MS1 predicts that a (001) surface slab of SiWZr (~8 Å thick, indexed on the ordered crystal's axes, outermost Zr replaced by Ti) has a computed band-gap energy of 0.00 eV.